{"formula": "KTaO3", "sg": "Pm-3m", "case": "(210) surface", "xc": "r2SCAN+rVV10", "surface energy γ [J m⁻²]": 1.44}
{"formula": "MgSnZn (21-30)", "sg": "P63mc", "xc": "r²SCAN", "surface energy γ [J m⁻²]": 0.69}
{"formula": "Mn2Ni4Zr3 (01-1)", "sg": "P-1", "xc": "r²SCAN", "surface energy γ [J m⁻²]": 2.13}
{"formula": "PbRh3Se2Tl (01-15)", "sg": "R-3m", "xc": "r2SCAN+rVV10", "surface energy γ [J m⁻²]": 0.98}